First-principles data

We ran r²SCAN ΔSCF on HSE06 geometries on an O atom (bonded to 2 Al at 1.71 to 1.73 Å and 1 In at 2.24 Å; 0.6 Å into the amorphous In3GaZn2O8 from the interface) in a stack of amorphous Al2O3 on amorphous In3GaZn2O8 (remark: atoms' shifts narrowly missed their lab check; one small model of the interface) and found that its O 1s core-level shift with respect to the mean binding energy in the a-In$_3$GaZn$_2$O$_8$ interior is 0.26 eV.
When B at a subsurface interstitial site of Al-terminated RuAl(100) (1.4 B atoms/nm², most stable site 2.15 to 4.3 Å deep) is calculated with r²SCAN+rVV10 on rescaled rev-vdW-DF2 geometries (remark: the same calculation in rev-vdW-DF2 missed its lab check on pure metals), the energy change on absorbing one boron atom from BH$_3$ gas, leaving 3/2 H$_2$ in the gas phase (negative if energy is released) is -0.05 eV and the energy relative to adsorbed B is -0.80 eV.
When the OH⁺ + Fe + 2e⁻ fragmentation channel of gas-phase Fe(OH) under electron ionization is calculated with CCSD(T)//ωB97X-D3(BJ) (remark: not checked against measurements; a ground state's spin is unsure), the minimum energy thermochemically required for the reaction at 0 K is 16.39 eV.
When a nearest-neighbor V$_{\mathrm{N}}$–Mg$_{\mathrm{Si}}$ pair in beta-silicon nitride in P6$_3$/m (charge 0, spin 1/2, on the N site with 3 Si at a mean 1.73 Å, about Cs symmetry, nucleus: Si with 3 N at 1.69 Å, with the most spin) is calculated with HSE06 (remark: this charge is never the stable one; the isotropic part lacks core polarization), the isotropic part of the ²⁹Si hyperfine tensor is -145 MHz and the ²⁹Si anisotropic hyperfine parameter b (with A∥ = a + 2b) is -20.3 MHz.
We ran HSE06 on r²SCAN geometries on an O atom (neighbours Ga at 1.83 Å (which has 4 O), Ga at 1.87 Å (4 O), Zn at 1.97 Å (4 O); 2.59 Å from the defect) at interstitial H (charge 0; as H on metal; nearest metals Zn at 1.9 Å, Ga at 2.7 Å, Ga at 3.0 Å, Ga at 3.2 Å and Zn at 3.4 Å) in non-crystalline In–Ga–Zn oxide with [In]:[Ga]:[Zn] = 1:2:1 (remark: a learned potential made the glass; the structure isn't a minimum in HSE06; this form is never the stable one in HSE06) and found that its ¹⁷O isotropic hyperfine coupling constant is -32.5 MHz, its smallest-magnitude principal component of the oxygen-17 hyperfine interaction is -26.2 MHz, its intermediate-magnitude principal component of the oxygen-17 hyperfine interaction is -26.5 MHz and its principal ¹⁷O hyperfine coupling constant of largest magnitude is -44.6 MHz.
We ran ωB97M-V//ωB97X-D3(BJ) on the gas-phase dissociative electron attachment e⁻ + Ta(tBu)Cl4 → TaCl4 + tBu⁻ (remark: not checked against measurements) and found that its minimum energy thermochemically required for the reaction at 0 K is 1.98 eV.
When the electron-impact fragmentation of TeOF$_4$ gas into the cation TeF$_4$⁺ and the atomic anion O⁻ is calculated with CCSD(T)//ωB97X-D3(BJ) (remark: not checked against measurements), the minimum energy thermochemically required for the reaction at 0 K is 12.79 eV.
We ran PBEsol + Boltzmann transport with a constant mean free path on Pt2NiGe in Fmmm (r2SCAN structure, axes a < b < c) (remark: not checked against measurements) and found that its orbital magnetoresistance with the field perpendicular to the current (three-axis average, field × mean free path = 100 T nm) is 3.5 %, its orbital magnetoresistance with the field perpendicular to the current (three-axis average, field × mean free path = 1000 T nm) is 94 %, its ordinary (orbital) longitudinal magnetoresistance averaged over three axes at a field–mean-free-path product of 100 T nm is 1.2 % and its ordinary (orbital) longitudinal magnetoresistance averaged over three axes at a field–mean-free-path product of 1000 T nm is 15 %.
When a nearest-neighbor Si$_{\mathrm{Al}}$–Cl$_{\mathrm{O}}$ pair in α-alumina (charge 0) is calculated with r2SCAN (remark: such values missed their lab check), the initial-state O 1s BE shift vs. the perfect crystal (avg. of 2 atoms, 1.7 Å from defect center) is 0.87 eV, the O 1s initial-state CLS (binding-energy scale, perfect-crystal reference) of one atom at a distance of 2.2 Å from the defect centre is 0.88 eV, the initial-state O 1s BE shift vs. the perfect crystal (avg. of 2 atoms, 2.4 Å from defect center) is -1.12 eV, the O 1s initial-state CLS (binding-energy scale, perfect-crystal reference) of one atom at a distance of 2.8 Å from the defect centre is 0.17 eV, the O 1s initial-state CLS (binding-energy scale, perfect-crystal reference) of one atom at a distance of 3.4 Å from the defect centre is -0.29 eV and the initial-state O 1s BE shift vs. the perfect crystal (avg. of 2 atoms, 3.7 Å from defect center) is -0.39 eV.
When the (102) surface of MoSi2 in I4/mmm (outer planes as cut: Si/Mo/Si/Si at depths of 0.0/0.4/0.9/1.2 Å, axes: 3.2 × 3.2 × 7.9 Å) is calculated with optB88-vdW//rev-vdW-DF2 (remark: not checked against measurements), the surface formation energy is 2.29 J m⁻².
When Ti- and O-deficient SrTiO$_3$ perovskite (1 V_Ti and 2 V_O in 4 formula units) (lowest arrangement found, stress-free, space group P1, pseudocubic axes a ≤ b ≤ c) is calculated with PBEsol on r²SCAN+rVV10 geometries (remark: this method missed its lab check), the optical relative permittivity parallel to a is 4.45, the high-frequency dielectric constant along b is 4.59 and the ε$_∞$ (E ∥ c) is 4.55.
We ran r²SCAN-D4//ωB97X-D3(BJ) on the gas-phase ion-pair formation e⁻ + Rh(CO)(CNMe) → Rh(CO)⁺ + CNMe⁻ (as loosely held pieces) + e⁻ (CNMe: methyl isocyanide) (remark: not checked against measurements) and found that its minimum energy thermochemically required for the reaction at 0 K is 10.02 eV.
We ran ωB97M-V//r²SCAN+rVV10 on the reaction Zr(OCH3)* + 3 F* → Zr vacancy + ZrF3(OCH3)(g) at a top Zr atom (originally bonded to already come out onto the surface, 6.4 Å from its site, and has 6 F) on F-terminated m-ZrO$_2$($\bar{1}$11) (18.0 F nm⁻²) (in a rebuilt form of the surface, 1.33 nm² cell) (remark: not checked against measurements; includes a rearrangement of the surface; the surface has many rebuilt forms, and lower ones may exist; the surface is metastable, as it has a lower form) and found that its ΔE$_{des}$ of the etch product is 2.87 eV.
When a surface O atom (bonded to H and Si, and to Hf of the adsorbate; donating an H bond to O; level with the adsorbate-free surface's top heavy atom; one of 3 alike) beside intact adsorbed HfI4 on 4H-SiC(0001) with each outermost Si capped by one OH (coverage 1.02 per nm²) is calculated with r²SCAN ΔSCF on r²SCAN+rVV10 geometries (remark: its lab check passed, but had no case like this; an idealized termination), the O 1s XPS binding energy referred to the vacuum level of the surface before adsorption and calibrated to a single measured peak is 537.27 eV.
We ran HSE06 on interstitial H next to interstitial H in zinc-blende SiGe in F-43m (an ordered alloy, in its lowest form at each charge) (remark: not checked against measurements) and found that its change in defect formation energy at -1.5% volumetric strain under hydrostatic deformation, charge state 0 is 41 meV, its change in defect formation energy at +1.5% volumetric strain under hydrostatic deformation, charge state 0 is -40 meV, its strain-induced change in formation energy of the defect in charge state 0, most favourable orientation, (001) biaxial strain of -2% is 73 meV, its strain-induced change in formation energy of the defect in charge state 0, most favourable orientation, (001) biaxial strain of +2% is -70 meV, its change in defect formation energy at -1% strain under uniaxial stress along [110] for charge state 0, most favorable orientation is 16 meV and its change in defect formation energy at +1% strain under uniaxial stress along [110] for charge state 0, most favorable orientation is -18 meV.
When the band of the bend of SiH bonded to three Si (2 modes per cell) at the reacting site after the step Si-H* + HfI4 → Si-HfI3* + HI on Si(100)-(2×1):H with one H bonded to each Si of every dimer (1.2 nm² cell) is calculated with r²SCAN+rVV10 (remark: the product may have lower forms), the harmonic freq. (intensity-weighted avg.) is 611 cm-1 and the harmonic frequency with H replaced by D is 453 cm-1.
When the splitting of the Si–O linkage of Si(NH$_2$)(OH)$_2$-OSiH$_3$ (a molecular model of silicon oxynitride) by a molecule of HF in aqueous media (3 further explicit waters, etchant at 1 mol/L, associative path) is calculated with LC-ωPBE-D3(BJ)/SMD//B3LYP-D4 (remark: this method missed its lab check), the relative Gibbs energy of the pre-reactive complex (25 °C, separated reactants as zero) is 3.2 kJ mol⁻¹, the relative Gibbs energy of TS1 (Si-F formation, 25 °C, separated reactants taken as zero) is 12.6 kJ mol⁻¹, the ΔG of the first intermediate (adduct) vs. separated reactants at 25 °C is -41.9 kJ mol⁻¹, the Gibbs free energy of TS2 (Si–O bond formation) relative to the separated reactants at 25 °C is 6.7 kJ mol⁻¹, the second-intermediate free energy referenced to the free reactants (adduct, 25 °C) is -2.2 kJ mol⁻¹ and the Gibbs energy ΔG of transition state 3 (involving 3 hydrogen transfers) at 25 °C referenced to the reactants at infinite separation is 30.2 kJ mol⁻¹.
We ran DD-RSH-CAM on H on N's site in BN in F-43m and found that its ZPL (h⁺ capture at q = +1) is 3.66 eV, its relaxation energy E$_{rel}$ (hole capture, initial charge +1) is 0.98 eV, its ⟨ħω⟩ (h⁺ capture, initial q = +1) is 170 meV, its lower-bound Huang-Rhys factor for capture of a hole by the defect with charge +1 is 5.7, its classical activation barrier to radiationless hole capture at a centre of charge +1 is 1.84 eV and its PL peak position for radiative hole capture by the +1 charge state is 2.68 eV.
When a 5-layer stack of MoS2 in AbA BaB AcA CaC AcA stacking (sites lettered from the bottom, anions in capitals) is calculated with optB86b-vdW (remark: not checked against measurements), the a (fixed at the monolayer value) is 3.161 Å, the interlayer binding energy per van der Waals gap is 25.31 meV Å⁻², the potential step ΔV (upper minus lower vacuum) is -58.2 mV and the OOP 2D polarization (positive when pointing up) is -0.515 pC/m.
We ran ωB97M-V//ωB97X-D3(BJ) on the gas-phase dissociative ionization e⁻ + Ru(PhEt)(dmbd) → Ru(dmbd) + PhEt⁺ + 2 e⁻ (PhEt: ethylbenzene, dmbd: 2,3-dimethylbutadiene) (remark: not checked against measurements) and found that its minimum energy thermochemically required for the reaction at 0 K is 11.70 eV.
We ran ωB97M-V/SMD//B3LYP-D4 on the second intermediate in the aqueous oxidation of the Si-Ge bond of Si(GeH3)(OH)2-GeH3 (a cluster model of SiGe) by H2O2 with F⁻ (3 further explicit waters, etchant at 1 mol/L, its parts already together, multistep oxidation; at this point: with the bond broken and a new group on the center) and found that its intrinsic atomic orbital (IAO) charge on the Si center is 1.62 e, its partial charge on the leaving germanium from intrinsic atomic orbital analysis is -0.38 e and its Wiberg bond order of the new Si–F bond is 0.60.
When thermal ALD of Rh on Rh(111) using RhH(CO)$_4$ and H$_2$O (doses: 10 Pa for 2 s then 100 Pa for 10 s, with 5 s purges) is calculated with a mean-field microkinetic model on rev-vdW-DF2 (worse than guessing on published processes) (remark: this model missed its lab check; the model has no sink for the precursor's carbon, so any that stays limits growth; unlimited, CVD-like growth from an endless supply of gas), the net Rh gain per ALD cycle at a substrate temperature of 100 °C is 8.0 atoms/nm², the net Rh gain per ALD cycle at a substrate temperature of 200 °C is 5200 atoms/nm², the net Rh gain per ALD cycle at a substrate temperature of 300 °C is 150000 atoms/nm² and the net Rh gain per ALD cycle at a substrate temperature of 400 °C is 140000 atoms/nm².
When an O atom (bonded to H, and to 3 Cu of the surface) of intact adsorbed OH on clean Cu(111) (coverage 1.14 per nm²) is calculated with r²SCAN on r²SCAN+rVV10 geometries, the Bader charge on O in the ground state is -1.26 e, the final-state Bader charge of O, including the core-hole charge is -0.87 e and the increase in the adsorbate's Bader electron population with the core hole (an overestimate of the charge transfer) is 0.46.
We ran optB86b-vdW on the PtS$_2$/Ga$_2$S$_3$ heterobilayer with polar α-In$_2$Se$_3$-type Ga$_2$S$_3$ (1×1 on 1×1 cells, the polar layer strained to fit, the polar layer's dipole towards PtS2, which lies on its fourfold side) (remark: not checked against measurements) and found that its computed E$_{gap}$ is 0.84 eV.
We ran r²SCAN+rVV10 on lone scandium atom on a free-standing one-layer 1T-PtSe$_2$ membrane with one missing Se atom in the top face (remark: this method missed its lab check; a lower state that displaces an atom of the sheet isn't counted) and found that its adsorption energy at the most stable site, relative to the isolated atom (positive = bound) is 6.36 eV, its formation energy at the most stable site, referenced to bulk Sc is -2.17 eV and its energy of the most strongly bound site measured from the adatom state on the pristine sheet is -1.91 eV.
We ran HSE06 on As on C's site in B4C in Cm (on the 2a site with 6 B neighbours at a mean 1.74 Å) (remark: the host's gap may be too narrow; this method missed its lab check) and found that its ε(-/+) − E$_v$ is 3.12 eV and its E$_c$ − ε(-/+) is 0.68 eV.
When the Au$_{\mathrm{Zr}}$ defect in ordered Hf$_{0.5}$Zr$_{0.5}$O$_2$ in P$\bar{1}$ (an ordered alloy, with the pure elements as reservoirs) is calculated with rev-vdW-DF2 with HSE06 band edges (remark: not checked against measurements), the defect formation energy E^f for a mid-gap Fermi level is 11.05 eV and the preferred defect charge q with the electron chemical potential at mid-gap is -1 e.
When gaseous Cr(CO)6 (name: hexacarbonylchromium) is calculated with binary-encounter-Bethe (BEB) theory on Hartree-Fock orbitals with an ωB97M-V threshold (remark: not checked against measurements; its ionization threshold is unsure; Hartree-Fock's electronic state may differ from DFT's), the peak electron-impact total ionization cross section (TICS) is 18.6 Å² and the electron energy at the ionization cross section maximum is 100 eV.
We ran LAK on r²SCAN geometries on a Ga atom (bonded to 4 O at 1.83 to 1.86 Å) in Ga$_2$O$_3$ (amorphous) (defect-free, quenched sample 1) (remark: such values missed their lab check; a learned potential made the glass) and found that its ⁷¹Ga quadrupole coupling constant (C_Q) is -16.9 MHz.
When the P$_{\mathrm{Zn}}$ defect in B4 zinc oxide (charge +3, no free-carrier scattering, 1e20 defects/cm³, averaged over directions) is calculated with r²SCAN + T-matrix and Boltzmann transport (remark: this method missed its lab check on dopants that give free carriers), the LTC at 300 K with the defect modelled solely by its mass difference ΔM is 44.9 W/mK.
When an O vacancy with added 2 F near the interface of HfO2/SiO2 on Si0.75Ge0.25(001) strained to Si (0.1 Å into the amorphous SiO2 from interface 1, the upper (001) face of Si0.75Ge0.25 against SiO2) is calculated with HSE06 (remark: one site in one model), the net spin polarization N↑ − N↓ in charge state +2 is 0.00 μB.
When an In atom (with a share of the trapped electrons; neighbours O at 2.08, 2.26, 2.30 and 2.30 Å; nearest metal Zn at 2.89 Å; 1.92 Å from the defect) at an O vacancy (charge 0; the missing O was bonded to 2 In and 1 Zn; nearest metals In at 1.7 Å, Zn at 1.8 Å, In at 1.9 Å, In at 3.3 Å and Zn at 3.3 Å) in non-crystalline In–Ga–Zn oxide with [In]:[Ga]:[Zn] = 3:1:1 is calculated with r2SCAN (remark: not checked against measurements; a learned potential made the glass; it may ionize in a larger cell; includes a lasting rearrangement of the glass; with the core hole its sign may differ), the initial-state indium 1s core-electron binding energy minus its mean value in the film without defects is 0.12 eV and the initial-state In 1s core-level binding energy shift relative to the same atom in the defect-free structure is 0.19 eV.